[GGA-PBEsol] trigonal Mg4BC (P3m1) (remark: doubtful: the cell and its end members may not have kept one structure): ΔH_mix relative to Mg2B (P-3m1) and Mg2C (P-3m1) = -158.9 meV/atom